Crystal & Symmetry & Method & Result \\
\hline
C8H8Cd2N16 & No. 14 & r2SCAN+rVV10 shifted to the HSE06 gap & refractive index at long wavelengths 1.86; electronic permittivity 3.47; refractive index at 589 nm 1.99; birefringence at long wavelengths 0.371; birefringence at 589 nm 0.590; Abbe number 5.4 \\
LaMgY2 & No. 99 & r²SCAN & nearest neighbours (Y–Mg) 3.30 Å; nearest neighbours (La–Mg) 3.47 Å; nearest neighbours (Y–Y) 3.59 Å \\
Li2Tl2PuS4 & C2/m & r²SCAN & effective density of valence states at 300 K 2e+19 per cm³; distance to the next valence band of its spin 0.19 eV; distance to the valence top of the other spin 0.29 eV \\
Mg6Pt5Rh & No. 65 & r²SCAN & elastic constant (C44) 89.4 GPa; elastic constant (C55) 89.5 GPa; elastic constant (C66) 62.7 GPa \\